Compound, System, Functional, Remark, Distance from Hf to its nearest bonded N neighbour [Å], Distance from Hf to its farthest bonded N neighbor [Å], Adsorbate–substrate bond distance d(Hf–N) [Å], Height z (z = 0 at the top heavy atom of the adsorbate-free surface) [Å]
clean (100) facet of the cubic polymorph of TaN (distorted structure), "Hf atom (bonded to 4 N, and to N of the surface) of intact adsorbed Hf(NEtMe)4, areal coverage of 0.65 per square nanometer", r2SCAN+rVV10, "the thin slab distorts; the surface is metastable, as it has a lower form", 2.08, 2.28, 2.08, 2.1